crystal & space group & theory & result \\
\hline
scheelite-type SrWO$_{4}$ & - & SCAN0 & computed E$_{gap}$ 7.1 eV \\
half-Heusler HfIrBi & F$\bar{4}$3m, #216 & MS2 & atomic volume 22 Å^3/atom \\